Computed values

Within DFT-LDA, hexagonal Rh₃In (#194) is found to have a density of states within about 0.2 eV of the Fermi energy of 0.770 states/eV per atom.
NbIr2 (Cmcm) was studied in DFT-LDA, where its density of states within about 0.2 eV of the Fermi energy equals 0.770 states/eV per atom.
Within GGA-PBEsol, tetragonal MgRh₂NiC (#123) (ε_biax = -1.6% in the (110) plane) is found to have a density of states within about 0.2 eV of the Fermi energy of 0.266 states/eV per atom, a strain energy of 7.280 meV/atom and a mean in-plane normal stress in the tension-positive convention of -6.109 GPa.
Within r²SCAN, Ru3AuAl4 (Pmmm) is found to have a density of states within about 0.2 eV of the Fermi energy of 0.199 states/eV per atom.